Simulation summary

- zinc-blende GaAs in F-43m, no. 216, (V_As–Cu_Ga) defect complex: r²SCAN (remark: the host may rearrange around Cu_Ga–v_As(-3)) charge-state transition level (1-/3-) referenced to the VBM 1.05 eV
- Cr3Ir in Pm-3n, (100) surface, ending in half a plane of Cr over Cr2Ir: r²SCAN local magnetic moment of the topmost Cr atoms 3.32 μB
- BaAgZn in P-6m2, no. 187, (10-11) face, Ag termination above Ba and, on the other side, Zn termination above Ba: r²SCAN average surface energy 0.52 J m⁻², isotropic part of the mean tensile surface stress 0.1 N/m
- LaI3 in Cmcm, no. 63, (021) face, I termination above La, from the bulk band edges: HSE06 E_vac − E_CBM 4.0 eV